Computed values

| formula | space group | theory | remark | volume [Å³ per atom] |
|---|---|---|---|---|
| Fe2Ru5Si | Pbam | MACE-MPA-0 (machine-learned potential) | not the ground state | 13.1 |